reactant complex of the gas-phase oxidative addition Ru(CH3)Cp(CO) + SiH2Cl2 → RuH(SiHCl2)(CH3)Cp(CO), in the singlet electronic state; ωB97X-D3(BJ); C–Si Mayer bond order (longer extra bond linking the reactants) 0.15; sum of Hirshfeld charges on the atoms of the first reactant 0.36 e